Sb₂Se₂Te, 2D form, parallel bilayer, Se-on-Te stacking / HSE06@PBE (remark: doubtful) / EA: 3.9 eV
ordered In₀.₅Ga₀.₅Te, 2D form, 180°-twisted bilayer with Te in the hollow position / HSE06@PBE (remark: doubtful) / EA: 3.8 eV
dibismuth triselenide, 2D form, bilayer, 180° twist, Se on top of Bi / TPSS / EA: 5.1 eV
ScSbSe₂Te, 2D form, parallel bilayer, Te-on-Sb stacking / DFT-LDA (remark: doubtful) / EA: 4.1 eV
gallium monoselenide, 2D form, 180°-twisted bilayer with Se in the hollow position / DFT-LDA / EA: 4.4 eV
WSSe, 2D form, 180°-twisted bilayer with S in the hollow position / r2SCAN+rVV10 (remark: doubtful) / EA: 3.4 eV
indium(II) sulfide, 2D form, 180°-twisted bilayer with S in the hollow position / r2SCAN meta-GGA / EA: 4.5 eV
Ge₂Sb₂S₅, 2D form, 2L, θ = 180°, S atop S / r2SCAN+rVV10 / EA: 4.8 eV
Bi2Te3, sheet / r2SCAN+rVV10 / EA: 4.4 eV
boron antimonide, 2D form, parallel bilayer, Sb-on-B stacking / SCAN (remark: doubtful) / EA: 4.4 eV
In2SeS, sheet / DFT-LDA (remark: doubtful) / EA: 5.0 eV
tungsten(IV) telluride, 2D form, 2L, parallel orientation, Te eclipsing Te / WC / EA: 3.6 eV
SnBiSbS₄, 2D form, 2L, θ = 180°, S atop S / DFT-LDA (remark: doubtful) / EA: 5.4 eV
ordered In₀.₅Ga₀.₅S, 2D form / PBE+D3(BJ) (remark: doubtful) / EA: 4.2 eV
zirconium disulphide, 2D form / HSE06 hybrid DFT / EA: 5.1 eV
moly disulfide, 2D form, bilayer, 180° twist, S on top of Mo / optB86b-vdW / EA: 4.4 eV